Crystal & Case & Theory & Remark & Quadrupole coupling C_Q of ¹⁷O [MHz] \\
\hline
amorphous InGaZnO_x (In/Ga/Zn molar ratio 1/2/1) & O atom (bonded to 3 In and 1 Ga; 2.78 Å from the defect) at an O vacancy holding two H (charge +2; as one H on metal and a hydroxyl; the missing O was bonded to 2 In, 1 Ga and 1 Zn; nearest metals Zn at 2.0 Å, Ga at 2.1 Å, In at 2.5 Å, In at 2.9 Å and Ga at 3.2 Å) & LAK on r2SCAN geometries & such values missed their lab check; a learned potential made the glass & 1.77 \\
amorphous In-Ga oxide (In:Ga = 1:5) & O atom (bonded to 3 Ga; 3.66 Å from the defect) at interstitial H (charge -1; as a hydroxyl; nearest metals Ga at 2.5 Å, In at 2.6 Å, Ga at 2.7 Å, Ga at 3.0 Å and Ga at 3.1 Å) & LAK on r2SCAN geometries & such values missed their lab check; a learned potential made the glass; metals trap two of the electrons, and in HSE06 such forms are almost never as stable as charge +1 & 4.03 \\
amorphous In-Ga-Zn oxide (In:Ga:Zn = 2:1:3) & O atom (bonded to 1 In, 1 Ga and 1 Zn at 1.84 to 2.14 Å), defect-free, quenched sample 1 & r2SCAN with semicore states & such values missed their lab check; a learned potential made the glass & 4.73 \\
amorphous InGaZnO4 (cooled at 270 K/ps) & O atom (bonded to 3 In and 1 Ga; to 2 In and 1 Ga without the defect; 3.60 Å from the defect) at interstitial H (charge +1; as a hydroxyl; nearest metals In at 2.7 Å, Zn at 2.8 Å, In at 2.8 Å, In at 3.1 Å and In at 3.1 Å) & HSE06 on r2SCAN geometries & such values missed their lab check; a learned potential made the glass; includes a lasting rearrangement of the glass & -3.18 \\